| Compound | System | Functional | Remark | Result |
|---|---|---|---|---|
| bilayer PbCl2 of CdI2 type with parallel layers in AbC/BcA stacking | registry given bottom first, anions in caps | HSE06 on r2SCAN+rVV10 geometries | not checked against measurements | computed band-gap energy 4.0 eV |
| Co-doped wurtzite ZnO with Co on 33.3% of cation sites | stress-free, Zn32Co16O48 SQS supercell, one configuration | LDA | the same calculation in HSE06 missed its lab check; an electronic state is unsure | computed band-gap energy (counting any defect levels) 0.0 eV |